Within DFT-r2SCAN, Ga_{Si}-C_{Si} in 4H-SiC (4H polytype, charge -1, Cs symmetry, atom: the defect's C, with 4 C as neighbours) is found to have a single-atom (Einstein) wavenumber (stiffest axis, with all other atoms held) of 727 cm-1, a single-atom (Einstein) wavenumber (middle axis, with all other atoms held) of 680 cm-1 and a single-atom (Einstein) wavenumber (softest axis, with all other atoms held) of 675 cm-1.